{"compound": "Ga2SrGe2", "space_group": "I4/mmm, No. 139", "method": "r²SCAN+rVV10", "ρ_calc [g/cm^3]": 5.62, "energy relative to competing phases [meV/atom]": 119, "energy of cohesion [eV atom⁻¹]": 3.55, "DOS(EF) [per eV per atom]": 0.34}
{"compound": "ThYS2", "space_group": "R-3m, No. 166", "method": "PBEsol", "ρ_calc [g/cm^3]": 7.46, "DOS(EF) [per eV per atom]": 0.54}